Calculated properties

crystal	symmetry	case	functional	remark	result
amorphous Ga-Zn-O with Ga:Zn = 2:1	-	O atom (neighbours Ga at 1.86 Å (which has 3 O), Ga at 1.87 Å (4 O), Ga at 2.06 Å (5 O); 2.69 Å from the defect) at an O vacancy with one H 3.6 Å away (charge 0; as H on metal; the missing O was bonded to 2 Ga and 1 Zn; the metals nearest to the vacant site are Ga at 1.6 Å, Ga at 1.8 Å, Zn at 2.1 Å, Ga at 3.2 Å and Ga at 3.3 Å)	HSE06 on r²SCAN geometries	a learned potential made the glass; this form is never the stable one in HSE06	s contribution to the local spin moment in the PAW sphere 0.006 electrons; p-orbital spin population in the atom's PAW sphere 0.065 electrons
NbB2	P6/mmm, No. 191	nickel diffusion by exchange with a vacancy, on the Nb sublattice, in a pair with one Nb vacancy	r2SCAN meta-GGA	not checked against measurements; the ideal crystal is unstable in this method	binding energy of the solute–vacancy pair (positive values mean binding) -0.05 eV
diamond-cubic Ge	-	interstitial fluorine next to a bismuth substitutional (F_i–Bi_Ge), at the measured lattice, charge 0, C3v symmetry, atom: the defect's F, with 1 Ge as neighbours	r2SCAN meta-GGA	the cell may be too small; may depend on the cell's size and k-points	Einstein frequency along the stiffest axis (all other atoms fixed) 344 cm-1; Einstein-oscillator wavenumber ν̃_E for one atom vibrating along its second-stiffest axis in an otherwise rigid lattice 233 cm-1; lowest vibrational wavenumber from the single-atom partial Hessian (all other atoms frozen) 233 cm-1
solid Zn(C4H7)2 (C4H7 has SMILES [CH-]=C(C)C)	-	chain structure, space group P21, 16 formula units per primitive cell	rev-vdW-DF2	-	mass per unit volume 1.412 g/cm3; lattice parameter along the unique axis 9.789 Å
hydroxylated bixbyite In2O3(111) surface with 3.4 bridging OH groups per nm²	-	surface O atom (bonded to In, and to Zr of the adsorbate; 0.6 Å above the adsorbate-free surface's top heavy atom) beside the adsorbed product of the step O-H* + ZrCp(NMe2)3 → O-Zr(C5H5)(NMe2)2* + HNMe2, adsorbed at an areal density of 0.56/nm²	r²SCAN on r²SCAN+rVV10 geometries	the product may have lower forms	Bader charge on O in the ground state -1.21 e; Bader atomic charge q(O) in the core-hole final state, hole charge counted -0.75 e
clean Si(100)-p(2×2) (buckled dimers) + 10.2 Cl/nm²	-	one impact of a neutral 35 eV Ar atom, straight down the normal, aimed 1.55 Å off the Cl atom sitting 0.7 Å below the top and 1.81 Å off the Cl atom sitting 1.9 Å below the top, slab at 0 K, depth measured downward from the host's highest atom, negative above	r²SCAN molecular dynamics	one trajectory, not a mean	nearest-neighbor distance of the projectile at t = 33.6 fs 1.85 Å; nearest-neighbor distance of the projectile at t = 36.3 fs 1.84 Å; nearest-neighbor distance of the projectile at t = 79.3 fs 2.48 Å; nearest-neighbor distance of the projectile at t = 270.3 fs 2.80 Å; nearest-neighbor distance of the projectile at t = 495.3 fs 3.00 Å; nearest-neighbor distance of the projectile at t = 648.3 fs 4.09 Å
zinc-blende InP	F-43m	Sn on In's site next to a vacancy of P, charge +1, spin 1/2, about Cs symmetry, nucleus: In with 4 P at 2.55 to 2.57 Å, 7.22 Å from the atom with the most spin	HSE06 hybrid DFT	this charge is never the stable one; rough, as it's sensitive to the k-mesh; the isotropic part lacks core polarization	smallest-magnitude principal value of the ¹¹⁵In hyperfine tensor 46.6 MHz; indium-115 hyperfine tensor eigenvalue with the second-largest absolute value 47.4 MHz; largest-magnitude principal value of the ¹¹⁵In hyperfine tensor 54.6 MHz
bilayer of a-HfO2 on top of a-Al2O3	-	O atom (bonded to 2 Al at 1.70 to 1.76 Å with an angle of 145°; 4.4 Å from the defect's centre; 5.5 Å into the amorphous Al2O3 from the other interface) at an O vacancy (charge 0; 4.2 Å into the amorphous Al2O3 from the interface) in a stack	PBEsol ΔSCF on HSE06 geometries	atoms' shifts narrowly missed their lab check; one small model of the interface	screening part of the defect-induced O 1s core-level shift (same atom, with vs. without the defect) 0.00 eV
monoclinic HfO2	P21/c	Sc on Hf's site next to Zr on Hf's site, charge +1, spin 1, about C1 symmetry, nucleus: Sc with 7 O at 2.11 to 2.21 Å, part of the defect, 2.16 Å from the atom with the most spin	HSE06 hybrid DFT	-	integrated spin magnetization in the atom's Voronoi volume -0.015 electrons; atomic s spin population ρs (PAW sphere) -0.002 electrons; p-orbital spin population in the atom's PAW sphere -0.003 electrons; d-projected spin magnetization within the atom's PAW sphere -0.016 electrons
amorphous In-Ga-O with In:Ga = 1:5	-	Ga atom (bonded to 5 O; 3.82 Å from the defect) at an O vacancy holding one H (charge +1; as H on metal; the missing O was bonded to 3 Ga; nearest metals Ga at 1.7 Å, Ga at 2.1 Å, Ga at 2.2 Å, Ga at 3.4 Å and Ga at 3.6 Å)	LAK on r²SCAN geometries	such values missed their lab check; a learned potential made the glass; the structure isn't a minimum in HSE06	⁷¹Ga QCC (C_Q) -20.3 MHz
Mo	Im-3m, No. 229	ordered alloy formed by replacing 1 out of every 16 Mo atoms with Li, Mo15Li (Pm-3m), neutral cell, [100] uniaxial tension with lateral and shear stresses relaxed	r2SCAN meta-GGA	-	ε_trans along [010] at ε_axial = +1% -0.3 %; ε_trans along [010] at ε_axial = +2.5% -0.6 %; ε_trans along [010] at ε_axial = +5% -1.3 %; ε_trans along [010] at ε_axial = +7.5% -1.9 %; ε_trans along [010] at ε_axial = +10% -2.6 %; ε_trans along [010] at ε_axial = +12.5% -3.3 %
Si0.5Ge0.5(100)-(2×1), with one H on each dimer atom	-	etch step (*Ge)(*Si)(*SiH)GeH + HCl(g) → (*Ge)(*Si)GeHCl + *SiH2 (HCl breaking the Ge-Si dimer bond), at the Ge that starts bonded to H at 1.54, Si at 2.40, Si at 2.46 and Ge at 2.44 Å, whose 2.46 Å bond breaks, 1.22 nm² cell	RPBE//r²SCAN+rVV10	r2SCAN+rVV10 missed its lab check on barriers; a lower path may exist; one random arrangement of the alloy	activation energy from the adsorbed state 1.53 eV; transition state energy ETS referenced to the free reactants 1.66 eV; reverse barrier 1.90 eV; overall activation energy (maximum energy increase from any state to any subsequent state) 1.66 eV
bare (-111)-oriented monoclinic ZrO2 surface	-	ordered monolayer of the alcohol C10H5F17O (R-OH → RO* + H*, R = 1H,1H,2H,2H-perfluorodecyl, H* on a surface anion), 2.25 × 10¹⁴ molecules/cm², 1 per cell	rev-vdW-DF2	this kind of calculation missed its lab check	monolayer thickness d between the uppermost atoms of the uncoated substrate and of the molecules, neglecting H 9.3 Å
amorphous Ga-Zn-O with Ga:Zn = 1:1	-	H atom (neighbours Zn at 1.61 Å (which has 3 O), Zn at 1.67 Å (3 O); nearest O at 2.67 and 2.82 Å) at an O vacancy holding two H (charge 0; as two H on metals; the missing O was bonded to 2 Ga and 1 Zn; nearest metals Ga at 1.7 Å, Ga at 2.9 Å, Ga at 3.1 Å, Zn at 3.6 Å and Ga at 3.7 Å)	LAK on r²SCAN geometries	such values missed their lab check, which had only other elements; a learned potential made the glass; includes a lasting rearrangement of the glass; the sign means little, as η is near 1	C_Q(²H) -0.050 MHz; quadrupolar asymmetry parameter ηQ 0.97
w-AlN	-	lithium dopant on an aluminum site next to a calcium dopant on an aluminum site (Li_Al–Ca_Al), charge 0, spin 1/2, about C1 symmetry, nucleus: Al with 4 N at 1.84 to 1.99 Å, 1.99 Å from the atom with the most spin	PBEsol on HSE06 geometries	the isotropic part lacks core polarization	a_iso(²⁷Al) -3.62 MHz; ²⁷Al anisotropic hyperfine constant b (A∥ = a + 2b) 1.75 MHz
4H-SiC	-	phosphorus dopant on a carbon site next to a nitrogen dopant on a carbon site (P_C–N_C), lowest-energy configuration for each charge state	HSE06 hybrid DFT	the pair may not be bound; not checked against measurements	lowest eigenvalue of the elastic dipole tensor in charge state +2, with the Fermi level at the VBM (positive for lattice expansion) 6.6 eV; P2 (principal elastic dipole components ordered P1 ≤ P2 ≤ P3, positive = expansive), q = +2, EF = E_VBM 16.1 eV; largest elastic dipole eigenvalue at charge +2, Fermi energy at the valence-band maximum (positive if the lattice expands) 16.1 eV
β-phase Si3N4 (0001) surface with areal densities of 6.0 NH2/nm² and 6.0 NH/nm²	-	band of the scissor of NH2 bonded to Si (mixed with the scissor of NH2 bonded to Hf and Si; one mode per cell) at the reacting site after the step N-H* + N-HfCl3* → (N)2HfCl2* + HCl (earlier: HfCl4 binds at N-H and loses Cl as HCl), cell area 1.5 nm²	r²SCAN+rVV10	not checked against measurements; the product may have lower forms	infrared band strength per cell for out-of-plane polarisation 2.7 km/mol
the reaction Ni(CH3)Cl* → NiCl* + CH3* on Ni(111)	-	-	harmonic transition-state theory on RPBE//rev-vdW-DF2	-	log10(k1/s⁻¹), forward step, T = 200 °C 7.3; log10(k1/s⁻¹), forward step, T = 300 °C 8.2; log10(k1/s⁻¹), forward step, T = 400 °C 8.9; log10 of the reverse rate constant in s⁻¹ at 300 °C, per site at unit coverages 10.5
Rh	Fm-3m, No. 225	freestanding 1.21 nm thick membrane with (110) surface orientation, made, 9 atomic planes, ordered array of 9.8 N adatoms per nm² on the upper surface, at 300 K, current flow in the [001] direction	PBEsol on rescaled r²SCAN geometries	not checked against measurements; functionals differ widely on its moments	ballistic-limit G/W (chemical potential shift Δμ = -0.2 eV) 17.6 G₀/nm; ballistic-limit G/W (chemical potential shift Δμ = -0.1 eV) 18.6 G₀/nm; ballistic-limit G/W (chemical potential shift Δμ = +0.1 eV) 15.4 G₀/nm; ballistic-limit G/W (chemical potential shift Δμ = +0.2 eV) 16.7 G₀/nm
Pt on one N site 2.1 Å below the TiN(100) surface	-	-	RPBE on rescaled rev-vdW-DF2 geometries	the same calculation in rev-vdW-DF2 missed its lab check on pure metals	substitution energy E_sub, Pt on N site, μ_Pt = μ(bulk Pt), μ_N = μ(NH3, gas) − 3/2 μ(H2) 5.25 eV; E_seg (vs. equivalent site 4.3 Å deep, negative when this site is preferred) -0.29 eV
the gas-phase protolysis WO(OH)3Cl + H2O → WO(OH)4 + HCl	-	-	ωB97X-D3(BJ)	-	length of the new tungsten–oxygen bond in the first reaction product 1.90 Å; Mayer bond order of the first product's new tungsten–oxygen bond 1.10; charge on W in the first product from Hirshfeld population analysis 0.90 e; H-Cl distance (new bond, second product) 1.28 Å; H–Cl Mayer bond order in the second product (new bond) 0.99
HfZrO4	Pc	Sc on Hf's site next to a vacancy of O, on the O site with 2 Hf + 1 Zr neighbours at a mean 2.11 Å, net spin 1 μB at charge +2 and 0 μB at charge +1	r2SCAN meta-GGA	one charge would lose its carrier to a band; from an extrapolated curve; such values missed their lab check	energy released on relaxing charge state +2 from the equilibrium geometry of charge state +1 to its own 0.88 eV; Huang–Rhys factor in charge state +2, starting from the geometry of charge state +1 26
clean C54-TiSi2(001)	-	surface Ti atom (bonded to 8 Si, and to N and Zr of the adsorbate; 0.2 Å above the adsorbate-free surface's top heavy atom) beside reacted ZrCp(NMe2)3 (split into C9H17N2Zr (on Si and Ti) and C2H6N (on Ti)), adsorbed at an areal density of 0.64/nm²	r²SCAN on r²SCAN+rVV10 geometries	the thin slab distorts; the surface is metastable, as it has a lower form; other products may be lower	Bader charge on Ti in the ground state 1.44 e; Bader atomic charge q(Ti) in the core-hole final state, hole charge counted 1.02 e
the aqueous conversion of [Ce(CH4N2O)(H2O)7]³⁺ (dodecahedral, doublet, ligand bound by 1 carbonyl O) to [Ce(CH4N2O)(H2O)8]³⁺ (capped square antiprismatic, doublet, ligand bound by 1 carbonyl O)	-	balanced by liquid water; ligand, in any protonation state: urea	ωB97M-V/SMD//B3LYP-D4 with no outer waters	not checked against measurements	standard free energy change ΔG° at 25 °C -1.8 kJ/mol